r2SCAN meta-GGA run on CoNi2Pd in R3m finished: occupation n_3d per Co atom = 7.7, barycentre of the filled part of the Co 3d band referenced to the Fermi energy = -3.05 eV, occupation n_3d per Ni atom = 8.8, barycentre of the filled part of the Ni 3d band referenced to the Fermi energy = -2.21 eV, occupation n_4d per Pd atom = 9.3, barycentre of the filled part of the Pd 4d band referenced to the Fermi energy = -3.37 eV
r2SCAN meta-GGA run on Ca2MnPd7P3 in I-4m2, No. 119 finished: occupation n_3d per Mn atom = 5.4, barycentre of the filled part of the Mn 3d band referenced to the Fermi energy = -3.12 eV, occupation n_4d per Pd atom = 9.3, barycentre of the filled part of the Pd 4d band referenced to the Fermi energy = -3.32 eV, occupation n_3p per P atom = 3.9, barycentre of the filled part of the P 3p band referenced to the Fermi energy = -4.02 eV